Calculated properties

formula, case, method, remark, site-averaged scandium effective coordination number, mean Sc bond distance [Å], mean QTAIM charge of Sc [e], shortest interatomic distance d(Sc–Sc) [Å], d_min(Sc–V_O) [Å], mean change in the vectors of bonds distant from the dopant sites [Å]
"slab model of the orthorhombic Pca21 ZrO2 (001) surface (free-standing, 6 cation layers)", "polar axis ∥ c, 1×2 cell (53 Å²), per cell: 2 OH⁻ added on the (+) face, as many H⁺ on the (−) face, 2 mid-film Zr replaced by Sc, 1 O vacancy", r2SCAN+rVV10, not checked against measurements; the doped film is only metastable; includes a lasting rearrangement of the host, 5.8, 2.136, 2.11, 3.33, 2.05, 0.14